formula	space group	case	method	softest optical mode frequency at q = 0 (negative if unstable) [1/cm]
CoCrN<sub>2</sub>	P6<sub>3</sub>mc, #186	in the unit cell of CoMoN<sub>2</sub>	DFT (PBEsol)	87.31
CuRh<sub>2</sub>Al	Fm-3m, #225	-	HSE06 hybrid DFT	192.9